Calculations on ordered CsHf0.5Ti0.5Br3 in P-3m1 with HSE06 yield a maximum local spin moment of 1.576 Bohr magnetons. With PBE, we obtain for alpha-GaN (biaxial ε_∥ = -0.75%, (0001) plane) an E_strained − E_unstrained of 1.595 meV atom⁻¹ and a mean in-plane normal stress in the tension-positive convention of -2.997 GPa. With LDA, we obtain for GaAl2Sb3 in P3m1 a computed direct band gap of 0.370 eV. Calculations on Hf2ZrNbO8 in P-4m2 (+0.75% axial strain in the [110] direction) with PBE yield a volume per atom of 11.2 A^3/atom. Calculations on ZnSnO3 in R3c (biaxial ε_∥ = -2.4%, (0001) plane) with rigid-ion Morse (force field) yield an E_strained − E_unstrained of 13.85 meV atom⁻¹ and a mean in-plane normal stress in the tension-positive convention of -8.631 GPa. Calculations on Si2CGe in Cm (-3.6% biaxial strain in the (010) plane) with PET-OMat-S (machine-learned potential) yield a volume per atom of 14.5 A^3/atom. Calculations on Hf2Sn2S7Se in Cm with SevenNet-l3i5 (machine-learned potential) yield a lowest zone-center optical phonon frequency (negative if imaginary) of 46.17 cm^-1. With PBEsol, we obtain for wurtzite CdTe (biaxial ε_∥ = +1%, (0001) plane) a lowest zone-center optical phonon frequency (negative if imaginary) of 25.40 cm^-1.